## reaction Ir(EtCp)(cod)* → Ir(cyclo[CCH2CH2CHCHCH2CH2CH])(EtCp)* + H* on Ir(211) precovered with 1.1 (EtCp) per nm², 1.82 nm² cell, cod: 1,5-cyclooctadiene
rev-vdW-DF2 results
remark: this method missed its lab check on clean surfaces' barriers; the barrier may be far too high, as the path may not begin at the reactant's lowest pose; the layer rearranges into a higher form than its reference, and a lower one may exist; the search may have missed a lower arrangement of the layer; the clean surface was searched harder than the layer
ΔE$_a$,app (covered − clean), with gas-phase reference states: 1.22 eV

## the reaction H2O* → OH* + H* on Ru(0001) precovered with 1.3 cod per nm², 1.59 nm² cell, cod: 1,5-cyclooctadiene
r2SCAN+rVV10//rev-vdW-DF2 results
remark: the same calculation in rev-vdW-DF2 missed its lab check on clean surfaces' barriers; the clean surface's cell may differ in width
ΔE$_a$,app (covered − clean), with gas-phase reference states: -0.04 eV

## CH$_3$CH(CH$_3$)OH(ads) → CH$_3$C(CH$_3$)OH(ads) + H(ads) on Mo(110) at a PhEt precoverage of 1.7 nm⁻², 1.75 nm² cell, PhEt: ethylbenzene
r2SCAN+rVV10//rev-vdW-DF2 results
remark: the same calculation in rev-vdW-DF2 missed its lab check on clean surfaces' barriers; the search may have missed a lower arrangement of the layer; the clean surface's cell may differ in width
ΔE$_a$,app (covered − clean), with gas-phase reference states: 0.39 eV

## elementary step Rh(PF$_3$)* → Rh* + PF$_3$* over the (111) facet of rhodium with phosphorus preadsorbed at 6.0 atoms nm⁻², 1.01 nm² cell
rev-vdW-DF2 results
remark: this method missed its lab check on clean surfaces' barriers; the barrier may be too high, as the path starts above the reactants' lowest state; the clean surface's value is doubtful
ΔE$_a$,app (covered − clean), with gas-phase reference states: -0.49 eV

## surface reaction SiH$_3$Cl(ads) → SiH$_2$Cl(ads) + H(ads) on Ni/Si-terminated NiSi(111) initially covered with CO at 8.6 per nm², 1.16 nm² cell
r2SCAN+rVV10//rev-vdW-DF2 results
remark: the same calculation in rev-vdW-DF2 missed its lab check on clean surfaces' barriers; the surface itself rearranges; the clean surface's value is doubtful; it binds differently on the clean surface
ΔE$_a$,app (covered − clean), with gas-phase reference states: 0.80 eV